Task: estimate the AM05 result for hafnium replacing tantalum (site 1 of 2) in rhombohedral Ta4Mo3 (space group R-3m) (1 in 16) (remark: doubtful: it includes the strain energy of another functional's geometry).
Answer: substitution energy 0.53 eV

Q: What does r2SCAN meta-GGA give for the (001) monoclinic ZrTa5Ru6 surface (space group P2/m) (20.4 Å film)?
A: The density of states within about 0.2 eV of the Fermi level is 0.644 states/eV per atom.

Task: estimate the PET-OMat-S (machine-learned potential) result for a neutral Pd-on-Si antisite (next to 1 Ir, 4 Ni and 4 Pd) in IrPdNi2Si2 (space group P4mm) (24-atom cell, from the pure elements).
Answer: formation energy 3.48 eV

Task: estimate the WC result for antimony replacing sulfur (next to 2 Cr) in orthorhombic LaCrS3 (space group Pnma) (1 in 24) (remark: doubtful: it includes the strain energy of another functional's geometry).
Answer: substitution energy 2.92 eV

Q: What does rev-vdW-DF2 give for the (0001) surface of CoNi2Al4 (space group R-3m) (12.9 Å film)?
A: The work function is 4.44 eV.

Task: estimate the r2SCAN meta-GGA result for tetragonal Y2Pt4Al3Ge (space group P-4m2).
Answer: lattice constant a 4.160 Å and lattice constant c 10.49 Å

Q: What does r2SCAN+rVV10 give for nickel replacing rhodium in a sheet of RhAlCl6 (1 in 4) (remark: doubtful: it includes the strain energy of another functional's geometry)?
A: The substitution energy is 0.52 eV.

Q: What does rMS-RPBEl give for the (010) monoclinic Cs2PbSbH surface (space group P2_1/m) (9.3 Å film) (remark: doubtful: it includes the strain energy of another functional's geometry)?
A: The surface energy is 0.21 J/m2.

Q: What does r2SCAN meta-GGA give for rhombohedral CoPtNiAl (space group R3m)?
A: The calculated band gap is 0.00 eV.

Q: What does rVV10 give for a neutral Mn vacancy in TiMnTe4 (space group P-3m1) (24-atom cell)?
A: The density of states within about 0.4 eV of the Fermi level is 0.648 states/eV per atom, the spin polarisation near the Fermi level is 3.32 %, the net spin moment of the cell is 6.924 μB and the largest spin moment on one atom is 2.837 μB.

Task: estimate the PET-OMat-S (machine-learned potential) result for monoclinic Ga2Al6N4Sb3As (space group Cm) (remark: doubtful: the cell and its end members may not have kept one structure).
Answer: energy of mixing from GaAl3N2Sb2 and GaAl3N2As2 in the Cmm2 structure 14.28 meV/atom

Q: What does GAM give for iron replacing titanium in ilmenite NiTiO3 (space group R-3) (1 in 8) (remark: not the ground state; doubtful: it includes the strain energy of another functional's geometry)?
A: The substitution energy is 5.69 eV.

Q: What does OFR2 give for Au5Ag3In6Sn2 (space group Pmm2)?
A: The density of states within about 0.4 eV of the Fermi level is 0.328 states/eV per atom.

Task: estimate the DFT (PBEsol) result for the (110) surface of LiAlTe2 (space group I-42d) (6.7 Å film).
Answer: surface energy 0.41 J/m2

Task: estimate the r2SCAN meta-GGA result for the (001) tetragonal Rh8Sn surface (space group I4/mmm) (3.8 Å film).
Answer: mean distance to the nearest neighbour 2.581 Å, distance between the film's outermost nuclei 2.559 Å and shortest distance between two atoms 2.527 Å

Q: What does HSE06 hybrid DFT give for a neutral thallium vacancy defect in monoclinic RbTlS5 (space group Cm) (28-atom cell)?
A: The mean outward shift of the defect site's first shell of neighbours is 0.013 Å and the largest shift of a host atom is 0.491 Å.

Q: What does optB86b-vdW give for the (110) orthorhombic CaSnO3 surface (space group Cmcm) (12.0 Å film) (remark: doubtful: it includes the strain energy of another functional's geometry)?
A: The surface energy is 1.84 J/m2.

Q: What does HSE06 hybrid DFT give for a slab model of the (100) surface of TaNb2W2Mo (about 10 Å thick (on the ordered crystal's own axes))?
A: The work function is 3.79 eV.

Q: What does PBEsol+D3(BJ) give for a neutral mercury vacancy defect (site 3 of 3) in triclinic CdHg5S6 (space group P1) (24-atom cell, from the pure elements) (remark: doubtful: it includes the strain energy of another functional's geometry)?
A: The formation energy is 2.61 eV.

Q: What does HSE06 hybrid DFT give for B substituting for Zn (site 1 of 3) in CdZn3Se4 (space group Cm) (1 in 12) (remark: doubtful: it includes the strain energy of another functional's geometry)?
A: The substitution energy is 4.01 eV.

Q: What does DFT-LDA give for the (0001) rhombohedral IrPt3Sb8 surface (space group R-3) (11.2 Å film)?
A: The work function is 4.72 eV.

Task: estimate the HSE06 hybrid DFT result for monoclinic YSc3Al4O12 (space group Pm).
Answer: volume 9.5 Å³/atom

Q: What does DFT (PBEsol) give for the (010) monoclinic Sc3SiTe2 surface (space group C2/m) (6.0 Å film)?
A: The density of states within about 0.2 eV of the Fermi level is 0.622 states/eV per atom.

Task: estimate the MS0 result for scandium replacing calcium in hexagonal Sr3Ca2Sb3 (space group P6_3/mcm) (1 in 8).
Answer: density of states within about 0.4 eV of the Fermi level 0.384 states/eV per atom